Calculated properties

Within r2SCANh, Hg2 O2 Pb1 (R-3m, #166) is found to have a calculated band-gap energy of 0.87 eV.

Ba2Mn2Ni4BeSiAs4 (I4/mmm) was studied in r2SCAN, where its bulk modulus B0 equals 77 GPa.

Within r2SCAN, CaCdVO3Te (P21) is found to have a calculated density of 4.39 g/cm3, an energy relative to competing phases of 112 meV/atom and an atomization energy per atom of 4.87 eV/atom.

Within r2SCAN+U, O6 Ti2 W1 (Cmmm, #65) is found to have a cell volume per atom of 10.8 Å^3/atom.

Ba9 Na2 Ni4 O18 (P321, #150) was studied in r2SCAN, where its shear modulus G equals 47 GPa and its Young's modulus equals 121 GPa.

a (01-12)-oriented Al1 C2 Fe6 Zn1 surface (R-3m, #166) was studied in r2SCAN, where its surface energy equals 1.95 J m-2.

Within r2SCAN+rVV10, CuAu-ordered CuAlS2 (NSP calculation) is found to have a formation energy from the elements of -0.96 eV/atom.

Ga2 Mo1 Si1 (C2/c, #15) was studied in r2SCAN, where its formation energy from the elements equals -0.17 eV/atom.

Ag1 Li2 O4 V1 (Pmn21, #31) was studied in HSEsol, where its cell volume per atom equals 11.6 Å^3/atom.

Within derived from r2SCAN and from the RPA on formation and cohesion (on r2SCAN's orbitals), TiTaO3F3 (R3) is found to have an absolute deviation of the functional's formation energy E_f from the RPA value of 0.18 eV/atom.

CrTiMoO6 (P21/c) was studied in r2SCAN+U, where its net magnetization equals 0.44 μB/atom.

Co1 Mn1 Se3 (Pmn21, #31) was studied in r2SCAN+rVV10, where its formation energy from the elements equals -0.54 eV/atom.

Within r2SCAN, As2 Be4 Te1 (P42/nmc, #137) is found to have a bulk modulus B0 of 74 GPa.

Within r2SCAN, Cl1 Li1 O4 (Pnma, #62) is found to have a net magnetization of 0.00 μB/atom.

Within r2SCAN, Ge1 Na1 O6 Ru1 Sr1 (P4/nmm, #129) is found to have a highest magnetic moment on any atom of 1.40 Bohr magnetons, a net magnetization of 0.00 T and an energy by which FM order is favored over the best competing order of -90 meV per magnetic atom.

The (101) surface of HfTi3Fe2Pd3Sn4 (P42mc) was studied in r2SCAN, where its surface energy equals 1.66 J m-2.